Computed values

## KSnO3 [P4mm]
rSCAN results
remark: doubtful: it includes the strain energy of another functional's geometry
energy of formation: -1.32 eV/atom

## YCI [C2/m]
LDA results
energy of formation: -1.14 eV/atom

## CoPdNi [P3m1]
r²SCAN results
remark: doubtful: it includes the strain energy of another functional's geometry
energy of formation: 0.08 eV/atom

## Ga6AlInP8 [Pm]
PET-OMAD-S (machine-learned potential) results
energy of formation: -0.39 eV/atom

## Mo2AsP3 [Cm]
PET-MAD-S 1.6 (machine-learned potential) results
energy of formation: -0.45 eV/atom

## RuCoPd2Si8 [R-3m]
PET-OMat-S (machine-learned potential) results
energy of formation: -0.31 eV/atom

## Al6GaBAs8 [P3m1]
MACE-MPA-0 (machine-learned potential) results
energy of formation: -0.31 eV/atom

## GeTiO3 [R-3]
MACE-MPA-0 (machine-learned potential) results
energy of formation: -2.43 eV/atom

## Cu4MnCdSn2S8 [Amm2]
PET-OMat-S (machine-learned potential) results
energy of formation: -0.42 eV/atom

## GeSnSi2O8 [Immm]
r²SCAN results
remark: doubtful: it includes the strain energy of another functional's geometry
energy of formation: -2.30 eV/atom

## In2Al5AsP6 [Cm]
PBEsol results
energy of formation: -0.44 eV/atom

## Mo2CoS4 [C2/m]
PET-OMat-S (machine-learned potential) results
energy of formation: -0.62 eV/atom

## vacancy-ordered double perovskite Cs2TeBr6
PBE results
energy of formation: -1.20 eV/atom

## Ti2N2S [Cmc21]
SCAN results
remark: doubtful: it includes the strain energy of another functional's geometry
energy of formation: -1.48 eV/atom

## Ba2HfRuO6 [P4/mmm]
SevenNet-0 (machine-learned potential) results
remark: not the ground state
energy of formation: -2.59 eV/atom

## GaB2Al3As6 [P31m]
SevenNet-0 (machine-learned potential) results
energy of formation: -0.16 eV/atom

## Ba2LaTaO6 [C2/m]
PBE results
energy of formation: -3.22 eV/atom

## orthorhombic TiNiSi [Pnma]
PW91 results
remark: doubtful: it includes the strain energy of another functional's geometry
energy of formation: -0.84 eV/atom

## fluorite-type NiSi2
LDA results
remark: doubtful: it includes the strain energy of another functional's geometry
energy of formation: -0.46 eV/atom
experiment: formation enthalpy = -87.7 kJ/mol

## BaMg2Pb2 [P4/nmm]
vdW-DF-C09 results
remark: doubtful: it includes the strain energy of another functional's geometry
energy of formation: -0.44 eV/atom

## BiSbI6 [R-3]
PET-OMat-S+D3(BJ) (machine-learned potential) results
energy of formation: -0.73 eV/atom

## Hf2ZrTiS8 [P2/m]
PET-MAD-S 1.6 (machine-learned potential) results
remark: doubtful: it includes the strain energy of another functional's geometry
energy of formation: -1.75 eV/atom

## Sc2InN3 [C2/m]
LDA results
energy of formation: -1.73 eV/atom

## Sn7S2Se5 [C2/m]
SevenNet-l3i5 (machine-learned potential) results
energy of formation: -0.42 eV/atom

## Pb5SeTe4 [R-3m]
PBE results
remark: doubtful: it includes the strain energy of another functional's geometry
energy of formation: -0.45 eV/atom

## Ba4BiSb [I4mm]
vdW-DF-C09 results
remark: doubtful: it includes the strain energy of another functional's geometry
energy of formation: -0.94 eV/atom

## Sc5Al2N7 [C2/m]
MACE-MPA-0 (machine-learned potential) results
energy of formation: -1.68 eV/atom

## Ga4N3As [Cm]
PBE results
remark: doubtful: it includes the strain energy of another functional's geometry
energy of formation: -0.08 eV/atom

## In2GaP2As [P3m1]
SevenNet-0 (machine-learned potential) results
energy of formation: -0.25 eV/atom

## YNbO4 [P2/c]
r²SCAN results
energy of formation: -3.52 eV/atom

## Pb3SSeTe [P3m1]
PBE results
remark: doubtful: it includes the strain energy of another functional's geometry
energy of formation: -0.47 eV/atom

## Sn2SiGe5 [Ima2]
PBE results
energy of formation: 0.08 eV/atom